magnesium zinc oxide MgZnO2 [P3m1, #156], under an applied pressure of 10 GPa by PBE (remark: without LO-TO splitting) -> top optical phonon 580 cm⁻¹
potassium bismuth tantalum oxide KBi2TaO6 [P4mm, #99] by PBE -> mean electron mass 0.43 electron masses
In2NAs [Cm, #8] by r2SCAN+rVV10 (remark: doubtful: it includes the strain energy of another functional's geometry) -> energy of formation -0.08 eV per atom
SrP2V2O8 [R-3, #148] by r2SCAN -> calculated gap between filled and empty bands at the mesh's k-points, which can be wider than the band gap (0 if under 0.1 eV) 2.88 eV
Ni3SO6 [R3], +0.75% biaxial strain in the (0001) plane by HSE06 (remark: not the ground state) -> net moment 0.60 μB per atom
indium gallium aluminum oxide InGa2AlO6 [R3, #146] by PBEsol -> lowest optical phonon at the zone centre (negative if imaginary) 148.5 cm⁻¹
NaPbI3 [Pm-3m] by LDA -> calculated band gap 0.90 eV
α-Sr3P2O8 by PBE -> mean electron mass 0.45 electron masses
manganese tin molybdenum oxide Mn2SnMoO7 [Cm, #8], (001) in-plane biaxial strain of +1% by LDA -> longest distance from Sn to its first shell of neighbours 2.270 Å, strain normal to the (001) plane -0.949 %
ruthenium cobalt silicide RuCo3Si8 [R-3m, #166], under an applied pressure of 4 GPa by GFN1-xTB (tight binding) -> volume 14.1 Å³ per atom
tetragonal PbTiO3 [P4mm] by PBEsol -> energy of formation -2.39 eV per atom [experiment: formation enthalpy = -1198.7 kJ/mol (macedonite, 298.15 K)]
hafnium niobium nitride HfNb5N6 [P-6m2, #187] by PBE -> calculated band gap 0.00 eV
potassium strontium iron arsenide KSrFe4As4 [C2/m, #12], +1% axial strain in the [001] direction by PBEsol -> lattice constant b 3.848 Å, lattice constant c 7.746 Å, density 5.955 g/cm³, mean distance to the nearest neighbour 2.486 Å, shortest distance from K to its first shell of neighbours 3.266 Å, longest distance from K to its first shell of neighbours 3.873 Å
intermetallic AlCu [Pm-3m, #221] by PBE -> density 5.570 g/cm³, mean distance to the nearest neighbour 2.598 Å, lattice constant a 3.000 Å, shortest distance from Cu to another atom 2.598 Å [experiment: AlCu (η, C2/m): density = 5.31 g/cm³]
NbReS2Se2 [P3m1, #156] by MACE-MPA-0 (machine-learned potential) (remark: doubtful: it includes the strain energy of another functional's geometry) -> energy of formation -0.54 eV per atom
HfZr3Se8 [P-3m1], +1% biaxial strain in the (0001) plane by MACE-MPA-0+D3(BJ) (machine-learned potential) -> volume 24.8 Å³ per atom